Computed values

Within r2SCAN+rVV10, the reaction MeOH → OMe* + H* (dissociative adsorption) on bare InP(110) (1.47 nm² cell) is found to have a zero-point correction to the activation barrier (from the adsorbed state) of -0.18 eV, a zero-point correction to the transition-state energy (relative to the separated reactants) of -0.12 eV, a zero-point correction to the adsorption energy before reaction of 0.05 eV and a zero-point correction to the reaction energy (from the separated reactants to the product) of -0.07 eV.

Interstitial O (charge 0; 0.3 Å into the amorphous Al2O3 from the interface; nearest its centre are O at 0.0 Å, O at 1.5 Å and Al at 1.8 Å) in a stack of a-Al<sub>2</sub>O<sub>3</sub>/a-InGaZn<sub>4</sub>O<sub>7</sub> stack was studied in PBEsol on HSE06 geometries (remark: atoms' shifts narrowly missed their lab check; one small model of the interface), where its initial-state O 1s binding-energy shift caused by the defect (one atom 1.5 Å from the defect's centre) equals 1.99 eV, its initial-state Al 2p binding-energy shift caused by the defect (one atom 1.8 Å from the defect's centre) equals -0.07 eV, its initial-state O 1s binding-energy shift caused by the defect (one atom 2.7 Å from the defect's centre) equals -0.01 eV, its initial-state In 3d binding-energy shift caused by the defect (one atom 2.7 Å from the defect's centre) equals -0.07 eV, its initial-state O 1s binding-energy shift caused by the defect (one atom 2.8 Å from the defect's centre) equals 0.12 eV and its initial-state Zn 2p binding-energy shift caused by the defect (one atom 2.8 Å from the defect's centre) equals 0.01 eV.

A Cl atom (bonded to 3 Co of the surface; one of 2 alike) of reacted AlMeCl2 (split into CH3Al (on Co) and 2 × Cl (on Co)) on clean Co(0001) (θ = 1.19 nm⁻²) was studied in r2SCAN on r2SCAN+rVV10 geometries (remark: other products may be lower), where its Bader charge of Cl (ground state) equals -0.56 e, its Bader charge of Cl (with the core hole, counting its charge) equals -0.05 e and its adsorbate's gain of Bader electrons with the core hole (which overstates the charge transfer) equals 0.55.

Within r2SCAN ΔSCF, an In atom (neighbours O at 2.04, 2.09, 2.15 and 2.38 Å; H at 1.80 Å; nearest metal In at 3.29 Å; 1.68 Å from the defect) at an O vacancy holding one H (charge +1; as H on metal; the missing O was bonded to 3 In; nearest metals In at 1.7 Å, In at 2.0 Å, In at 3.3 Å, Zn at 3.5 Å and In at 3.6 Å) in amorphous indium-zinc oxide (2:1 In:Zn) (remark: not checked against measurements; a learned potential made the glass; includes a lasting rearrangement of the glass; without the cell's charged background, about 0.2 eV higher per unit of positive charge) is found to have a core-level In 3d binding-energy shift (relative to its element's mean in the defect-free film) of -0.11 eV.

Within r2SCAN on HSE06 geometries, a Mn substitutional on Sn in rutile stannic oxide (charge +1, spin 2, about C2v symmetry, nucleus: Sn with 6 O at 2.05 to 2.11 Å, 3.59 Å from the atom with the most spin, mean of 2 alike) is found to have a net spin on the atom (in its Voronoi cell) of 0.002 electrons.

Within B3LYP-D4/C-PCM, the first transition state in the aqueous cleavage of the Si-N bond of Si(NH2)F2-NHSiH3 (a cluster model of silicon nitride) by F⁻ with NH4⁺ (3 further explicit waters, etchant at 1 mol/L, its parts already together, associative path; at this point: Si-F forms) (remark: the vibrations don't confirm a saddle) is found to have a Si-N distance (bond to the leaving group) of 1.690 Å, a magnitude of the imaginary frequency of 15 cm-1, a Si-F distance (forming bond) of 2.754 Å and an angle between the forming bond and the bond to the leaving group of 77 degrees.

An I atom (bonded to Hf) of intact adsorbed HfI4 on adsorbate-free Ge(100) with buckled Ge-Ge dimers in a p(2×2) arrangement (θ = 0.78 nm⁻²) was studied in HSE06 ΔSCF on r2SCAN+rVV10 geometries (remark: not checked against measurements; less sure, as electrons probably drifted into a level that the hole pulls down; a charge-transfer final state, so the main line may lie higher), where its core-level I 3d5/2 binding-energy shift (relative to I bonded to Hf in gaseous HfI4) equals -1.79 eV.

Within HSE, the W-vacancy pair (W<sub>Hf</sub>–Vac<sub>Hf</sub>) in monoclinic hafnium dioxide (P2<sub>1</sub>/c, monoclinic) (charge -3, spin 1/2, about C1 symmetry, nucleus: W with 7 O at 1.81 to 2.31 Å, part of the defect and with the most spin) is found to have a net spin on the atom (in its Voronoi cell) of 0.732 electrons, a net s spin on the atom (in its PAW sphere) of 0.039 electrons, a net p spin on the atom (in its PAW sphere) of 0.002 electrons, a net d spin on the atom (in its PAW sphere) of 0.706 electrons and a net f spin on the atom (in its PAW sphere) of 0.001 electrons.

An In atom (bonded to 6 O; to 5 O without the defect; 3.92 Å from the defect) at an O vacancy (charge 0; the missing O was bonded to 4 In; nearest metals In at 1.9 Å, In at 2.2 Å, In at 2.3 Å, In at 2.7 Å and In at 3.9 Å) in a-In–Ga–Zn–O with cation ratio In:Ga:Zn = 4:1:1 was studied in LAK on r2SCAN geometries (remark: such values missed their lab check, which had only other elements; a learned potential made the glass; the sign means little, as η is near 1), where its quadrupole coupling C_Q of ¹¹⁵In equals -203 MHz.

the reaction CH3CH2I* → CH3CHI* + H* on Mo(110) precovered with 3.6 PF3 per nm² (1.12 nm² cell) was studied in optB88-vdW//rev-vdW-DF2 (remark: the same calculation in rev-vdW-DF2 missed its lab check on clean surfaces' barriers; the path may rise further; any barrier to entering the layer is left out; only an estimate, as no saddle converged; further bonds break past the saddle; the top lies below the separated reactants or products), where its energy of the transition state relative to the gas-phase reactant equals -1.10 eV.

Within RPBE//r2SCAN+rVV10, the reaction O-SiH2Me* + O3 → O-SiH2(OOOMe)* (oxidant's insertion; following O-H* + SiH3Me → O-SiH2Me* + H2; the grafted Si is bonded to one O of the surface) on silanol-terminated SiO<sub>2</sub>(101) in the α-cristobalite structure, α<sub>OH</sub> = 4.9 OH/nm² (single silanols only) (cell cross-section 1.63 nm² parallel to the surface) (remark: not checked against measurements) is found to have an adsorption energy before reaction (negative if bound) of 0.15 eV and a reaction energy (from the separated reactants to the product) of -2.09 eV.

The band of the antisymmetric C-H stretch of CH3 bonded to Si (4 modes per cell) at the reacting site before the step O-H* + O-SiMe2(NMe2)* → (O)2SiMe2* + HNMe2 (earlier: SiMe2(NMe2)2 binds at O-H and loses NMe2 as HNMe2) on hydroxylated (0001) surface of α-Al<sub>2</sub>O<sub>3</sub> at a bridging OH coverage of 15.3 nm⁻² (cell covering 1.4 square nanometres) was studied in rev-vdW-DF2, where its mean length of the stretching bonds equals 1.103 Å.

TiF3 adsorbed on Si/Ti-terminated C54-TiSi2(131) (axes a < b < c) was studied in detailed balance with unit sticking on optB88-vdW//rev-vdW-DF2 (remark: the same calculation in rev-vdW-DF2 missed its lab check on binding energies), where its log10 of the desorption rate constant in s⁻¹ (200 °C) equals -23.6, its log10 of the desorption rate constant in s⁻¹ (300 °C) equals -16.4 and its log10 of the desorption rate constant in s⁻¹ (400 °C) equals -11.4.

the vapor-phase conversion of TiF<sub>4</sub> and GeH<sub>4</sub> into TiHF<sub>3</sub> and GeH<sub>3</sub>F by exchange of ligands was studied in ωB97X-D3(BJ), where its Ti-H distance (new bond in the first product) equals 1.67 Å, its Ti-H Mayer bond order (new bond in the first product) equals 0.97, its Hirshfeld charge on the Ti in the first product equals 0.75 e, its Ge-F distance (new bond in the second product) equals 1.75 Å, its Ge-F Mayer bond order (new bond in the second product) equals 0.92 and its Hirshfeld charge on the Ge in the second product equals 0.41 e.

The reaction HBr(g) → HBr(surface, split or whole) on surface formed by adsorbing HBr on bare GaAs(110) at an areal density of 0.7 nm⁻² (simulation cell with a 1.35 nm² cross-section parallel to the surface) was studied in rev-vdW-DF2//r2SCAN+rVV10 (remark: r2SCAN+rVV10 missed its lab check on metals), where its mean reaction energy (from zero up to this coverage) equals -1.26 eV.

Within HSE, a Nb substitutional on Zr in baddeleyite (zirconium oxide) (charge 0, spin 1/2, about C1 symmetry, nucleus: O with 3 Zr at 2.16 to 2.28 Å and 1 Nb at 2.17 Å, 2.17 Å from the atom with the most spin) is found to have a principal ¹⁷O hyperfine value (smallest in size) of 4.85 MHz, a principal ¹⁷O hyperfine value (middle in size) of 5.71 MHz, a principal ¹⁷O hyperfine value (largest in size) of -5.90 MHz and a core-polarization part of the isotropic ¹⁷O hyperfine coupling of 1.51 MHz.